Relaxed structures from a DFT study of Ag on Al's site in Al4Sb3As (P-43m)

They can include metastable forms and reference structures, such as a clean host or a free molecule. Learned potentials proposed many of the starting structures, and made any amorphous part.

A periodic cell (Al4Sb3As), relaxed in r2SCAN+rVV10:
{"group": "P2", "cell": {"a": 6.035, "b": 6.035, "c": 6.035, "beta": 90.0}, "sites": [["Al", "2e", 0.2601, 0.7601, 0.2602], ["Al", "2e", 0.2604, 0.2399, 0.7399], ["As", "1d", 0.5, 0.9999, 0.5], ["Sb", "1a", 0, 0.0002, 0], ["Sb", "1b", 0, 0.4999, 0.5], ["Sb", "1c", 0.5, 0.5001, 0]]}

A periodic cell (1 Ag, 23 Al, 6 As and 18 Sb atoms, charge -2), relaxed in r2SCAN+rVV10:
48
Lattice="-6.0351 -6.0351 6.0351 -6.0351 6.0351 6.0351 -6.0351 0 -12.0703" pbc="T T T"
Al -10.551 -1.433 -7.475
Al -7.459 1.52 -7.513
As -6.019 0.031 -6.065
Sb -9.05 -2.988 -6.008
As -12.06 -0.004 -6.031
Sb -9.057 3.026 -6.026
Ag -10.673 -4.642 -4.635
Al -7.478 -1.424 -4.644
Al -10.617 1.461 -4.585
Al -4.575 1.453 -4.623
Al -13.497 -1.439 -4.523
Sb -12.032 -2.985 -3.008
Sb -6.066 -3.004 -3.009
Sb -15.092 0.019 -2.984
Sb -9.051 -0.007 -3.017
Sb -3.027 0 -3.049
Sb -12.063 3.026 -3.027
Al -4.58 -1.462 -1.462
Al -7.486 1.446 -1.457
Al -10.582 4.601 -1.465
Al -10.673 -1.418 -1.433
Al -13.533 1.519 -1.414
Sb -9.041 -2.995 -0.016
As -12.09 0.032 0.037
As -6.029 -0.009 -0.015
Sb -9.067 2.991 0.015
Al -4.562 1.435 1.413
Al -7.483 4.558 1.448
Al -7.475 -1.453 1.455
Al -13.54 -1.429 1.498
Al -10.643 1.453 1.482
Sb -12.05 -3.032 3.011
Sb -6.027 -3.002 3.044
Sb -15.076 0.012 3.042
Sb -9.055 -0.004 3.03
Sb -2.987 0.022 2.989
Sb -6.018 2.976 2.989
Al -7.474 -4.633 4.58
Al -10.611 -1.467 4.604
Al -13.522 1.402 4.594
Al -7.471 1.44 4.598
Al -4.62 4.573 4.582
Sb -9.013 -3.014 6.038
Sb -9.079 2.984 6.043
As -6.101 5.955 5.956
As -12.058 -0.014 6.061
Al -7.479 4.577 7.437
Al -10.635 1.435 7.518

A periodic cell (1 Ag, 23 Al, 6 As and 18 Sb atoms), relaxed in r2SCAN+rVV10:
48
Lattice="-6.0351 -6.0351 6.0351 -6.0351 6.0351 6.0351 -6.0351 0 -12.0703" pbc="T T T"
Sb -9.064 -0.031 -9.02
Al -10.594 -1.539 -7.419
Al -7.563 1.463 -7.423
Sb -8.931 -3.138 -6.039
As -12.039 -0.046 -6.008
As -6.084 0.024 -6.017
Sb -9.11 3.081 -6.006
Ag -10.67 -4.729 -4.64
Al -13.447 -1.551 -4.567
Al -7.467 -1.494 -4.588
Al -10.61 1.437 -4.578
Al -4.628 1.482 -4.607
Sb -3.073 0.006 -3.075
Sb -12.042 3.078 -3.073
Sb -15.022 -0.05 -3.015
Sb -9.048 -0.037 -3.03
Sb -12.057 -3.124 -2.908
Al -13.421 1.439 -1.511
Al -7.488 1.452 -1.483
Al -10.669 4.69 -1.477
Al -10.598 -1.488 -1.435
Al -4.563 -1.441 -1.443
As -0.121 -0.012 -0.142
Sb -9.052 3.071 -0.063
Sb -9.017 -3 0.046
As -12.01 0.02 -0.021
As -6.03 0.016 -0.023
Al -13.533 -1.351 1.408
Al -1.46 -1.409 1.4
Al -4.582 1.426 1.449
Al -10.587 1.478 1.436
Al -7.486 4.592 1.443
Al -7.44 -1.424 1.467
Sb -12.103 -2.955 3.003
Sb -6.012 -3.032 3.02
Sb -9.028 0.019 3.019
Sb -12.026 3.023 3.031
Sb -6.043 2.996 2.997
Sb -14.999 0.14 3.104
Al -7.545 -4.594 4.503
Al -10.603 -1.438 4.593
Al -7.452 1.43 4.616
Al -13.409 1.506 4.692
Sb -9.044 -3.034 6.025
Sb -9.045 3.002 6.042
As -12.023 -0.007 6.08
Al -10.564 1.428 7.517
Al -10.671 -1.422 10.593

A periodic cell (1 Ag, 23 Al, 6 As and 18 Sb atoms, atomic moments summing to 1 μB), relaxed in r2SCAN+rVV10:
48
Lattice="-6.0351 -6.0351 6.0351 -6.0351 6.0351 6.0351 -6.0351 0 -12.0703" pbc="T T T"
Sb -9.044 -0.024 -9.052
Al -10.64 -1.455 -7.452
Al -7.476 1.448 -7.501
Sb -9.052 3.033 -6.051
Sb -9.011 -2.977 -5.993
As -12.066 0.022 -6.028
As -6.03 0.034 -6.04
Ag -10.705 -4.679 -4.679
Al -13.486 -1.457 -4.602
Al -7.447 -1.41 -4.574
Al -10.609 1.464 -4.578
Al -4.594 1.479 -4.599
Sb -3.055 -0.002 -3.054
Sb -12.022 -2.974 -2.978
Sb -6.027 -3.011 -3.009
Sb -15.069 -0.031 -2.989
Sb -9.036 0.018 -3.012
Sb -12.088 3.029 -3.02
Al -10.65 4.622 -1.467
Al -4.58 -1.45 -1.447
Al -10.588 -1.412 -1.414
Al -13.513 1.444 -1.422
Al -7.473 1.462 -1.446
Sb -9.026 -3.005 0.015
As -12.049 0.025 0.02
As -6.03 -0.005 -0.009
Sb -9.058 3.041 -0.025
Al -13.529 -1.413 1.432
Al -4.58 1.427 1.436
Al -7.49 4.585 1.445
Al -7.455 -1.446 1.464
Al -10.605 1.471 1.461
Sb -12.08 -2.988 3.018
Sb -6.03 -3.039 3.04
Sb -9.044 -0.003 3.019
Sb -6.041 2.984 2.98
Sb -15.05 0.054 3.06
Al -7.511 -4.635 4.558
Al -10.609 -1.448 4.6
Al -13.47 1.456 4.634
Al -7.484 1.451 4.585
Al -4.634 4.557 4.565
As -6.139 5.937 5.937
Sb -9.033 -3.034 6.031
Sb -9.086 2.979 6.035
As -12.051 -0.013 6.064
Al -7.511 4.556 7.441
Al -10.609 1.421 7.512

A periodic cell (1 Ag, 23 Al, 6 As and 18 Sb atoms, charge +2), relaxed in r2SCAN+rVV10:
48
Lattice="-6.0351 -6.0351 6.0351 -6.0351 6.0351 6.0351 -6.0351 0 -12.0703" pbc="T T T"
Sb -9.074 -0.046 -8.983
Al -10.674 -1.516 -7.388
Al -7.531 1.432 -7.436
Sb -8.895 -3.049 -5.988
As -12.052 0.008 -5.997
As -6.032 0.058 -6.016
Sb -9.085 3.075 -6.027
Ag -10.686 -4.645 -4.715
Al -7.399 -1.405 -4.551
Al -10.598 1.457 -4.562
Al -4.611 1.515 -4.581
Sb -3.077 0.01 -3.051
Sb -12.101 -3.032 -2.952
Sb -15.034 -0.038 -2.967
Sb -9.022 0.001 -3.015
Sb -12.044 3.064 -3.024
Al -13.408 1.41 -1.455
Al -10.663 4.7 -1.472
Al -10.543 -1.462 -1.435
Al -4.576 -1.433 -1.422
Al -7.466 1.47 -1.445
As -0.197 -0.028 -0.062
Sb -8.998 -3.029 0.035
As -11.976 0.008 -0.006
As -6.024 0.016 0.006
Sb -9.04 3.088 -0.049
Al -13.484 -1.387 1.383
Al -10.567 1.481 1.44
Al -1.508 -1.468 1.459
Al -7.428 -1.427 1.468
Al -4.595 1.441 1.49
Al -7.487 4.632 1.452
Sb -6.021 -3.068 3.047
Sb -12.095 -2.947 3.028
Sb -9.014 0.014 3.013
Sb -15.015 0.121 3.019
Sb -12.015 3.021 3.029
Sb -6.068 3.02 3.023
Al -7.58 -4.584 4.54
Al -10.6 -1.422 4.594
Al -7.47 1.445 4.62
Al -13.409 1.493 4.653
Sb -9.074 -3.019 6.048
As -12.032 -0.012 6.066
Sb -9.07 2.982 6.054
Al -7.455 -1.479 7.442
Al -10.592 1.417 7.508
Al -10.681 -1.389 10.656

A periodic cell (1 Ag, 23 Al, 6 As and 18 Sb atoms, charge +4), relaxed in r2SCAN+rVV10 with forces of up to 0.19 eV/Å left:
48
Lattice="-6.0351 -6.0351 6.0351 -6.0351 6.0351 6.0351 -6.0351 0 -12.0703" pbc="T T T"
Sb -9.069 -0.052 -9.022
Al -7.505 1.401 -7.475
Sb -9.07 3.034 -6.06
Sb -9.001 -3.034 -6.011
As -12.062 0.044 -6.025
As -6.051 0.043 -6.005
Ag -10.679 -4.757 -4.698
Al -7.45 -1.416 -4.553
Al -10.606 1.467 -4.562
Al -4.645 1.524 -4.584
Sb -3.095 0.001 -3.063
Sb -12.034 -3.06 -3.019
Sb -15.041 -0.064 -3.009
Sb -9.033 0.011 -3.011
Sb -12.085 3.045 -3.009
Al -13.485 1.388 -1.452
Al -10.552 -1.445 -1.438
Al -4.599 -1.417 -1.426
Al -7.467 1.462 -1.44
Al -10.706 4.672 -1.442
Sb -9.026 -3.043 0.02
As -12.015 0.009 -0.028
As -6.043 -0.001 -0.01
Sb -9.034 3.08 -0.041
Al -13.507 -1.39 1.345
Al -1.494 -1.461 1.435
Al -7.452 -1.423 1.443
Al -4.615 1.415 1.45
Al -10.6 1.477 1.407
Al -7.48 4.656 1.438
Sb -6.03 -3.072 3.003
Sb -12.118 -2.938 3.042
Sb -9.036 0.012 2.992
Sb -12.035 3.001 3.014
Sb -6.082 2.991 2.965
Sb -15.016 0.067 3.066
Al -7.539 -4.583 4.543
Al -4.685 -1.473 4.638
Al -10.608 -1.401 4.594
Al -7.478 1.46 4.589
Al -4.623 4.581 4.553
Al -13.407 1.477 4.678
As -6.179 5.951 5.908
Sb -9.079 -3.054 6.031
Sb -9.079 2.984 6.013
As -12.02 -0.011 6.072
Al -7.428 -1.47 7.392
Al -10.581 1.419 7.489
